DFT-PBEsol gives MgCa<sub>5</sub>Te<sub>5</sub>S in Cm, #8 (-0.75% equibiaxial strain in (100)) a theoretical direct band gap of 2.006 eV.